compound & symmetry & case & theory & result \\
\hline
magnesium tungsten nitride (Mg3WN3) & Cmcm & (001)-oriented surface, film thickness 6.6 Å & r2SCAN meta-GGA & E_surf 1.1 J m⁻² \\
Al4N3P & Cmc21 & oxygen dopant on a nitrogen site (site 1 of 2), sublattice concentration 1/18 & DFT-LDA & total magnetization of the cell 1 Bohr magnetons; highest spin magnetic moment among all atomic sites 0.207 Bohr magnetons \\